Calculated properties

PBE0-D3(BJ)//ωB97X-D3(BJ) gives the silyl-transfer reaction SnCl2 + Si2H6 → Sn(SiH3)Cl + SiH3Cl in the gas phase (remark: not checked against measurements) an enthalpy of the singlet transition state relative to the separated reactants at 298 K of 100.7 kJ/mol.
PBE0-D3(BJ) predicts that the gas-phase reaction GeH3(SMe) → GeH2 + MeSH (remark: not checked against measurements; the saddle lies below the separated products) has an enthalpy of activation at 298 K (one step) of 185.6 kJ/mol and a one-step activation entropy at 298 K and 1 bar of 3 J/(mol K).
ωB97M(2)//PBE0-D3(BJ) predicts that the gas-phase reaction Zn(C2H5)(dmap) → Zn(C2H5)(CH3) + CH3N(CH3)CH2CHO (dmap: 1-dimethylamino-2-propoxide) (remark: the same calculation in ωB97M-V missed its lab check on main-group barriers) has an activation enthalpy at 298 K (one step) of 201.2 kJ/mol.
CCSD(T)//PBE0-D3(BJ) gives the gas-phase reaction SeH(NEtMe) → Se + HNEtMe (remark: not checked against measurements; the products need a change of spin) an enthalpy of activation at 298 K (one step) of 134.3 kJ/mol.